DFT results

At the GGA-PBEsol level, Zr2PdN (P63/mmc) (remark: without LO-TO splitting) shows a maximum zone-center phonon frequency (no LO-TO splitting) of 511 cm⁻¹.
According to PBEsol+D3(BJ), BSeF (Amm2) has a lowest optical phonon frequency at Γ (imaginary shown as negative) of 71.73 cm⁻¹.
At the HSE level, MgTiSiO5 (Cc) shows a computed smallest valence-to-conduction band gap at the same k-point of 4.758 eV.
According to LDA, Hf2RuAu (Fm-3m) has a mean atomic volume of 17 A^3/atom.
At the r²SCAN level, Ba3RhO6 (C2/m) (remark: not the ground state) shows a formation enthalpy of -2.1 eV per atom.
At the r²SCAN level, SiGe5O12 (P1) shows an average nearest-neighbor distance around Ge (CN = 4) of 1.743 Å.
At the SevenNet-l3i5 (machine-learned potential) level, antiperovskite Lu3AlC (remark: without LO-TO splitting) shows a maximum zone-center phonon frequency (no LO-TO splitting) of 398 cm⁻¹.
At the HSE06+D3(BJ) level, CuAgBr2Cl2 (C2) (remark: not the ground state; doubtful: the cell isn't fully relaxed) shows a computed bandgap of 0.0 eV.